DFT results

## cubic La3Rh4Pb13 (space group Pm-3n, cubic)
r2SCAN results
V_zz at the La nucleus: 7.13 ×10²¹ V/m²
quadrupole asymmetry parameter for lanthanum: 0.00
La quadrupolar coupling magnitude: 35.5 MHz
highest zero-field quadrupole resonance frequency of the La nuclei: 7.62 MHz
V_zz at the Rh nucleus: 2.82 ×10²¹ V/m²
quadrupole asymmetry parameter for rhodium: 0.00

## LiAuF5 (space group P-1)
r2SCAN shifted to the HSE06 gap results
long-wavelength refractive index: 1.69
high-frequency dielectric constant: 2.86
RI at 589 nm: 1.74
birefringence Δn at long wavelengths: 0.053
birefringence at 589 nm: 0.053
Abbe coefficient: 20

## orthorhombic CaNi5In7 (space group Imm2, orthorhombic)
r2SCAN results
wavelength of the dip in reflectivity: 510 nm
minimum reflectance of the dip: 50 %

## Mg2CrWO6 (space group P21/c)
r2SCAN+U shifted to the HSE06 gap results
long-wavelength refractive index: 2.35
high-frequency dielectric constant: 5.52
RI at 589 nm: 2.41
birefringence Δn at long wavelengths: 0.093
birefringence at 589 nm: 0.206
direct absorption edge (α = 1 μm⁻¹): 1.44 eV

## monoclinic Sr4LaTi5O15 (space group C2/m, monoclinic)
r2SCAN+U results
4d-projected local density of states at the Fermi level per eV per strontium atom: 0.020
5d-projected local density of states at the Fermi level per eV per lanthanum atom: 0.033
4f-projected local density of states at the Fermi level per eV per lanthanum atom: 0.045
3d-projected local density of states at the Fermi level per eV per titanium atom: 0.67
2p-projected local density of states at the Fermi level per eV per oxygen atom: 0.013

## triclinic MoH5C9O3F3 (space group P1, triclinic)
r2SCAN+rVV10 results
conduction-band density-of-states effective mass: 15 mₑ
effective density of states at the conduction band edge at 300 K: 1.5e+21 per cm³
energy offset of the second conduction band from the first: 0.25 eV
m_h*: 40 mₑ
m*_DOS,h: 18 mₑ
effective density of states in the valence band at 300 K: 2e+21 per cm³

## tetragonal FeNiPt2 (space group P4/mmm, tetragonal)
r2SCAN results
Fe 3d orbital occupancy per atom: 6.5
occupied Fe 3d band center relative to the Fermi level: -3.37 eV
Ni 3d orbital occupancy per atom: 8.7
occupied Ni 3d band center relative to the Fermi level: -1.96 eV
Pt 5d orbital occupancy per atom: 9.0
occupied Pt 5d band center relative to the Fermi level: -3.75 eV

## monoclinic Na2Tl2PtO6 (space group C2/m, monoclinic)
r2SCAN results
cell volume per atom: 14.1 A^3/atom

## Ag4Au4Al (space group I4/mmm)
r2SCAN results
real dielectric function ε_1(633 nm): -18
ε_2 at 633 nm: 5.3

## tetragonal AcTh2GeN5 (space group I4/mcm, tetragonal)
r2SCAN results
V_zz at the Ge nucleus: -4.16 ×10²¹ V/m²
quadrupole asymmetry parameter for germanium: 0.00
Ge quadrupolar coupling magnitude: 19.7 MHz
highest zero-field quadrupole resonance frequency of the Ge nuclei: 3.28 MHz

## Sc2NiAl8 (space group P4/mmm)
r2SCAN results
color coordinate L*: 80
CIE 1976 a* coordinate: -2
CIELAB b*: -2
C* (CIELAB color): 3

## tetragonal SrIr2Al2 (space group I4/mmm, tetragonal)
r2SCAN results
4d-projected local density of states at the Fermi level per eV per strontium atom: 0.28
5d-projected local density of states at the Fermi level per eV per iridium atom: 0.46
3p-projected local density of states at the Fermi level per eV per aluminum atom: 0.29

## monoclinic Sn(BF4)2 (space group C2/m, monoclinic)
r2SCAN+rVV10 results
F 2p orbital occupancy per atom: 5.5
normalized first moment of the occupied F 2p projected density of states about the VBM: -3.41 eV

## monoclinic K2CeMnO4 (space group P2/m, monoclinic)
HSE06 results
computed band gap: 2.93 eV

## orthorhombic NbRuPd2 (space group Pmma, orthorhombic)
r2SCAN results
cell volume per atom: 15.1 A^3/atom

## monoclinic Rh6PtGa (space group C2/m, monoclinic)
r2SCAN results
Rh 4d orbital occupancy per atom: 8.2
occupied Rh 4d band center relative to the Fermi level: -2.93 eV
Pt 5d orbital occupancy per atom: 8.8
occupied Pt 5d band center relative to the Fermi level: -3.86 eV
Ga 4s orbital occupancy per atom: 1.1
occupied Ga 4s band center relative to the Fermi level: -7.63 eV